PBEsol+U run on anhydrous copper nitroprusside (FeCuC₅N₆O) finished: largest single-site spin moment (m_max) = 0.743 μ_B
DFT-PBEsol run on Ta₆W₄CuRh (space group I4/mmm) finished: mean density of states in a window of roughly ±0.4 eV centred on E_F = 0.733 states/eV per atom, polycrystalline shear modulus in the Voigt-Reuss-Hill approximation = 77.69 GPa, aggregate Young's modulus Y (VRH) = 211.0 GPa, highest Gamma-point phonon wavenumber of the calculated cell = 202.4 cm-1, enthalpy of mixing ΔH_mix from the P4/mmm end members Ta₃W₂Cu and Ta₃W₂Rh = 7.984 meV atom⁻¹, polycrystalline Poisson's ratio ν (Hill average) = 0.358
BEEF-vdW run on ordered Mg₀.₇₅Hg₀.₂₅Se (space group R-3m) finished: formation enthalpy = -0.88 eV atom⁻¹
rVV10 run on RuO4 (space group I-42m), at 3 GPa (remark: without LO-TO splitting) finished: highest optical phonon frequency at Γ = 918 cm-1
PET-OMat-S (machine-learned potential) run on In₆PSb₅ (space group Pmm2) finished: formation enthalpy = -0.12 eV atom⁻¹
mBEEF run on Pb₂FeNbO₆ (space group P4/mmm) finished: formation enthalpy = -1.88 eV atom⁻¹
DFT-r2SCAN run on Mg₆Hf₂ZrIn₃ (space group C2/m), pressurized to 2 GPa finished: cell volume per atom = 20.6 A^3/atom
DFT (LDA) run on SrInN (space group P4/nmm) (remark: without LO-TO splitting) finished: highest optical phonon frequency at Γ = 614 cm-1
PBEsol+DMFT run on Mo2RhAl (space group Pmmm) finished: theoretical E_gap = 0.00 eV
DFT-HSE06 run on Cu3Al (space group I4/mmm) finished: cell volume per atom = 12.5 A^3/atom
DFT (LDA) run on W₈Al₃C (space group P422) finished: mean density of states in a window of roughly ±0.4 eV centred on E_F = 0.644 states/eV per atom
DFT-HSE06 run on ordered Hf₀.₅Zr₀.₅Mo₂ (space group F-43m) (remark: without LO-TO splitting) finished: highest optical phonon frequency at Γ = 331 cm-1